Calculations on IrCd2 in Fm-3m, #225 (lattice parameters set to IrIn2 values) with DFT (PBEsol) yield a near-Fermi-level density of states (DOS, window half-width ≈ 0.2 eV) of 0.445 states/eV per atom and a mean magnitude of the group velocity on the Fermi surface of 5.846 10⁵ m/s.
Calculations on FeB2 (iron diboride) in P6/mmm, #191 (lattice parameters set to MoB2 values) with rev-vdW-DF2+SOC yield a near-Fermi-level density of states (DOS, window half-width ≈ 0.2 eV) of 0.705 states/eV per atom, a largest single-site spin moment (m_max) of 2.563 μ_B and a magnitude of the largest atomic orbital magnetic moment of 0.036 μ_B.